Q: What does DFT-PBEsol give for Sc2V2AlGaAs2 (P21) (2 + 2 superlattice)?
A: The density is 5.619 g/cm³, the mean distance to the nearest neighbour is 2.555 Å, the lattice constant a is 6.702 Å, the lattice constant b is 5.169 Å, the lattice constant c is 7.479 Å and the β of the conventional cell is 90.00 °.

Q: What does DFT-PBEsol give for Ca3La3Pb2 (R-3m) (SL with (m, n) = (2, 2))?
A: The density is 6.358 g/cm³, the mean distance to the nearest neighbour is 3.449 Å, the lattice constant a is 7.027 Å, the lattice constant c is 34.86 Å, the mean distance from Ca to its 12 nearest neighbours is 3.532 Å and the mean distance from La to its 12 nearest neighbours is 3.527 Å.

Task: estimate the DFT-PBEsol result for L10 PdPt (SL with (m, n) = (1, 1)).
Answer: density 17.00 g/cm³, mean distance to the nearest neighbour 2.750 Å, lattice constant a 2.754 Å, lattice constant c 3.882 Å, mean distance from Pd to its 12 nearest neighbours 2.751 Å and mean distance from Pt to its 12 nearest neighbours 2.751 Å

Q: What does DFT (LDA) give for Ag2YInTe4 (I-4) (1 + 1 superlattice)?
A: The density is 5.871 g/cm³, the mean distance to the nearest neighbour is 2.745 Å, the lattice constant a is 6.356 Å, the lattice constant c is 13.02 Å, the mean distance from In to its 4 nearest neighbours is 2.770 Å and the mean distance from Y to its 4 nearest neighbours is 2.904 Å.

Task: estimate the DFT-PBE result for Sc4AlGaN6 (Pmmm) (SL with (m, n) = (1, 1)).
Answer: density 4.612 g/cm³, mean distance to the nearest neighbour 2.167 Å, lattice constant a 3.114 Å, lattice constant b 4.491 Å, lattice constant c 9.283 Å and mean distance from Ga to its 6 nearest neighbours 2.194 Å

Task: estimate the DFT-PBEsol result for Cs2SnGeI4Br2 (Pmmm) (SL with (m, n) = (2, 2)).
Answer: density 4.668 g/cm³, mean distance to the nearest neighbour 3.141 Å, lattice constant a 5.612 Å, lattice constant b 8.062 Å, lattice constant c 17.68 Å and mean distance from Ge to its 6 nearest neighbours 2.935 Å

Task: estimate the DFT-r2SCAN result for Pb2CSi (P-4m2).
Answer: density 7.804 g/cm³, mean distance to the nearest neighbour 2.451 Å, lattice constant a 4.067 Å, lattice constant c 5.847 Å and mean distance from Pb to its 4 nearest neighbours 2.510 Å

Q: What does rev-vdW-DF2 give for NbMoSSeTe2 (P3m1) (SL with (m, n) = (1, 1))?
A: The density is 6.778 g/cm³, the mean distance to the nearest neighbour is 2.602 Å, the lattice constant a is 3.453 Å, the lattice constant c is 13.17 Å, the mean distance from Mo to its 6 nearest neighbours is 2.597 Å and the mean distance from Nb to its 6 nearest neighbours is 2.689 Å.

Q: What does DFT-PBE give for Na6ZnAl2 (C2/m)?
A: The density is 1.692 g/cm³, the mean distance to the nearest neighbour is 2.956 Å, the lattice constant a is 9.405 Å, the lattice constant b is 5.424 Å, the lattice constant c is 10.38 Å and the β of the conventional cell is 107.4 °.

Task: estimate the DFT-r2SCAN result for Hf4Pt2AlGa (Pmmm) (2 + 2 superlattice).
Answer: density 13.89 g/cm³, mean distance to the nearest neighbour 2.890 Å, lattice constant a 3.114 Å, lattice constant b 3.911 Å, lattice constant c 23.56 Å and mean distance from Ga to its 12 nearest neighbours 2.949 Å

Q: What does DFT-PBEsol give for CdHgSe2 (P3m1) (4 + 4 superlattice)?
A: The density is 6.846 g/cm³, the mean distance to the nearest neighbour is 2.645 Å, the lattice constant a is 4.322 Å, the lattice constant c is 28.24 Å, the mean distance from Cd to its 4 nearest neighbours is 2.637 Å and the mean distance from Hg to its 4 nearest neighbours is 2.657 Å.

Task: estimate the DFT-PBEsol result for Al2AsBi (P-4m2).
Answer: density 5.176 g/cm³, mean distance to the nearest neighbour 2.560 Å, lattice constant a 4.243 Å, lattice constant c 6.022 Å and mean distance from As to its 4 nearest neighbours 2.516 Å

Task: estimate the DFT-PBEsol result for Pb2Sn2Se2TeS (P4/mmm) (1 + 1 superlattice).
Answer: density 7.172 g/cm³, mean distance to the nearest neighbour 2.961 Å, lattice constant a 4.303 Å, lattice constant c 12.12 Å, mean distance from Te to its 6 nearest neighbours 3.090 Å and mean distance from S to its 6 nearest neighbours 2.987 Å

Q: What does DFT-PBE give for InAlPAs (Pm)?
A: The density is 4.127 g/cm³, the mean distance to the nearest neighbour is 2.464 Å, the lattice constant a is 7.150 Å, the lattice constant b is 4.129 Å, the lattice constant c is 7.157 Å and the β of the conventional cell is 109.4 °.

Task: estimate the DFT-PBE result for Nb2TiMoN4 (P-3m1) (SL with (m, n) = (2, 2)).
Answer: density 7.668 g/cm³, mean distance to the nearest neighbour 2.184 Å, lattice constant a 2.915 Å, lattice constant c 22.70 Å, mean distance from Mo to its 6 nearest neighbours 2.194 Å and mean distance from Ti to its 6 nearest neighbours 2.147 Å

Q: What does DFT-r2SCAN give for Nb2CN (R-3m)?
A: The density is 7.995 g/cm³, the mean distance to the nearest neighbour is 2.209 Å, the lattice constant a is 3.144 Å, the lattice constant c is 30.83 Å and the mean distance from Nb to its 6 nearest neighbours is 2.224 Å.

Q: What does DFT-r2SCAN give for Ru4Zn2SnGe (P4/mmm) (SL with (m, n) = (3, 3))?
A: The density is 10.60 g/cm³, the mean distance to the nearest neighbour is 2.623 Å, the lattice constant a is 3.061 Å, the lattice constant c is 36.42 Å, the mean distance from Ge to its 8 nearest neighbours is 2.580 Å and the mean distance from Sn to its 8 nearest neighbours is 2.707 Å.

Q: What does DFT-r2SCAN give for ZrSnS3Te (P2) (SL with (m, n) = (2, 2))?
A: The density is 3.635 g/cm³, the mean distance to the nearest neighbour is 2.472 Å, the lattice constant a is 6.208 Å, the lattice constant b is 6.035 Å, the lattice constant c is 10.60 Å and the β of the conventional cell is 93.31 °.

Task: estimate the DFT-PBEsol result for Mg3AsP (P-42m) (SL with (m, n) = (2, 2)).
Answer: density 2.653 g/cm³, mean distance to the nearest neighbour 2.611 Å, lattice constant a 6.070 Å, lattice constant c 12.15 Å, mean distance from As to its 6 nearest neighbours 2.656 Å and mean distance from P to its 6 nearest neighbours 2.604 Å

Task: estimate the DFT-PBE result for Na2BiSbS3Se (Pmm2) (2 + 2 superlattice).
Answer: density 4.737 g/cm³, mean distance to the nearest neighbour 2.792 Å, lattice constant a 5.687 Å, lattice constant b 5.752 Å, lattice constant c 11.83 Å and mean distance from Bi to its 6 nearest neighbours 2.858 Å

Q: What does DFT-PBE give for Li2NaSi (I4/mmm)?
A: The density is 1.557 g/cm³, the mean distance to the nearest neighbour is 2.823 Å, the lattice constant a is 4.617 Å, the lattice constant c is 6.500 Å and the mean distance from Na to its 12 nearest neighbours is 2.968 Å.

Q: What does PBE+D3(BJ) give for HfSeS (P3m1) (SL with (m, n) = (1, 1))?
A: The density is 7.009 g/cm³, the mean distance to the nearest neighbour is 2.583 Å, the lattice constant a is 3.660 Å, the lattice constant c is 5.913 Å, the mean distance from Se to its 3 nearest neighbours is 2.671 Å and the mean distance from S to its 3 nearest neighbours is 2.540 Å.

Q: What does DFT-PBEsol give for Pb4TeSSe2 (P21/m) (SL with (m, n) = (2, 2))?
A: The density is 8.228 g/cm³, the mean distance to the nearest neighbour is 3.014 Å, the lattice constant a is 8.665 Å, the lattice constant b is 4.330 Å, the lattice constant c is 12.33 Å and the β of the conventional cell is 90.03 °.

Q: What does DFT-PBE give for PbSnSeTe (R3m)?
A: The density is 7.005 g/cm³, the mean distance to the nearest neighbour is 3.099 Å, the lattice constant a is 4.464 Å, the lattice constant c is 21.95 Å and the mean distance from Se to its 6 nearest neighbours is 3.091 Å.